Simulation summary

reaction Al(CH3CH(CH2)CH3)3* → Al(CH3CH(CH2)CH3)2* + CH3CH(CH2)CH3* on Al-terminated RuAl(100) precovered with 2.5 (Cp) per nm², simulation cell of 1.61 nm² in the surface plane
functional: optB88-vdW//rev-vdW-DF2
remark: the same calculation in rev-vdW-DF2 missed its lab check on clean surfaces' barriers
transition-state energy relative to the adsorbed reactant: 0.75 eV
E_a,app (from the gas-phase reactant): -0.48 eV

splitting of CH3NC(CH3)NCH2* into CH3CNCH3* and CH2N* on the Ni2Al3(10-11) surface with aluminum as the outermost layer
functional: r²SCAN+rVV10//rev-vdW-DF2
remark: the same calculation in rev-vdW-DF2 missed its lab check; a much lower path may exist
transition-state energy relative to the adsorbed reactant: 1.47 eV
E_a,app (from the gas-phase reactant): -2.87 eV

(CH3)2NNH2* dissociation to CH3N(CH2)NH2* + H* on CH2CHCH2/Mo(110) with 2.7 CH2CHCH2 species/nm², simulation cell of 1.12 nm² in the surface plane
functional: optB88-vdW//rev-vdW-DF2
remark: the same calculation in rev-vdW-DF2 missed its lab check on clean surfaces' barriers
transition-state energy relative to the adsorbed reactant: 0.49 eV
ΔE_TS relative to the clean surface (gas-phase reference for both): 0.63 eV

the reaction CH3CCH* → CH2CCH* + H* on Ir(100)
functional: r²SCAN+rVV10//rev-vdW-DF2
remark: the same calculation in rev-vdW-DF2 missed its lab check
transition-state energy relative to the adsorbed reactant: 0.57 eV
E_a,app (from the gas-phase reactant): -3.46 eV

the reaction cyclo[CH(SiI3)CHCHCHCH]* → cyclo[CH(SiI2)CHCHCHCH]* + I* on Ni/Si-terminated NiSi(010) (axes b < a < c)
functional: RPBE//rev-vdW-DF2
transition-state energy relative to the adsorbed reactant: 0.63 eV
E_a,app (from the gas-phase reactant): -0.03 eV

the reaction Ni(EtCp)2* → Ni(EtCp)* + (EtCp)* on Al/Ni-terminated NiAl(110) precovered with 11.0 H per nm², 1.64 nm² cell
functional: RPBE//rev-vdW-DF2
remark: the reactant is unbound in this method, so this means little
transition-state energy relative to the adsorbed reactant: 1.32 eV

elementary step Cu(acac)2* → Cu(acac)* + acac* on Al-terminated θ-CuAl2(001) with 2.7 CH3CH(CH2)CH3 nm⁻² preadsorbed, 1.83 nm² cell, acac: acetylacetonate
functional: rev-vdW-DF2
remark: this method missed its lab check on clean surfaces' barriers; the surface itself rearranges; the layer rearranges into a higher form than its reference, and a lower one may exist; it may split as it lands; the search may have missed a lower arrangement of the layer
transition-state energy relative to the adsorbed reactant: 0.38 eV

the reaction Hf(CH3O)(MeCp)2(NH2)* → Hf(CH3O)(MeCp)2* + NH2* on Hf/N-terminated HfN(100)
functional: rev-vdW-DF2
remark: this method missed its lab check
transition-state energy relative to the adsorbed reactant: 0.79 eV